Experimentally, Si1 Ti1 (Pnma) has a formation enthalpy of -159 kJ/mol. DFT (PBEsol) predicts that orthorhombic Si1 Ti1 in Cmmm (optimized from a Cmmm geometry) has a formation energy per atom of -0.62 eV per atom.

PBE+D3(BJ) gives trigonal Pt1 S1 Se1 in P3m1 a formation energy per atom of -0.38 eV per atom.

optB86b-vdW predicts that trigonal Hf4 Pt1 S2 Se8 in P3m1 (remark: doubtful: it includes the strain energy of another functional's geometry) has a formation energy per atom of -1.23 eV per atom.

DFT (PBE) predicts that trigonal Hf1 S6 Ti1 Zr1 in P3m1 (remark: doubtful: it includes the strain energy of another functional's geometry) has a formation energy per atom of -1.20 eV per atom.